- Zr₈ZnAl₅ (Cmmm), (021) surface plane: r2SCAN surface energy σ 2.0 J/m^2
- In₂Te₂Se (R3̄m), (0001) surface plane: r2SCAN surface energy σ 0.0 J/m^2
- cesium orthotitanate (P4₂/nmc), (210) surface plane: r2SCAN surface energy σ 0.2 J/m^2
- TlLaSi₂O₆ (C2/c), (111̄) surface plane: r2SCAN surface energy σ 0.4 J/m^2
- CaHf₂SnS₆ (C2/m), (001) surface plane: r2SCAN+rVV10 surface energy σ 0.2 J/m^2
- B19 MoPt, (101) surface plane: r2SCAN surface energy σ 2.9 J/m^2
- Hf₃Pt (Pm3̄n), (211) surface plane: r2SCAN surface energy σ 1.9 J/m^2
- In₂BiTe (R3̄m), (101̄7) surface plane: r2SCAN+rVV10 surface energy σ 0.5 J/m^2
- TaNi₄Be (P4/nmm), (100) surface plane, nonmagnetic calculation: r2SCAN surface energy σ 2.9 J/m^2
- ZrMo₃O₈ (P3̄m1), (011̄2) surface plane: r2SCAN surface energy σ 1.9 J/m^2
- NiHf₁₅O₃₂ (P1), (13̄1) surface plane, nonmagnetic calculation: r2SCAN (remark: may be polar) surface energy σ 1.4 J/m^2
- TiW₂MnFe₅Al₃ (I4̄m2), (110) surface plane, nonmagnetic calculation: r2SCAN (remark: may be polar) surface energy σ 3.8 J/m^2